DFT results

clean m-HfO2(001), surface O atom (bonded to 2 Hf; level with the adsorbate-free surface's top heavy atom) beside intact adsorbed SiMe3Cl, θ = 0.95 nm⁻² by r2SCAN on r2SCAN+rVV10 geometries (remark: the surface is metastable, as it has a lower form; at best metastable, as a reacted form is lower; a bond of the surface opens) → Bader charge of O (ground state) -1.25 e, Bader charge of O (with the core hole, counting its charge) -0.75 e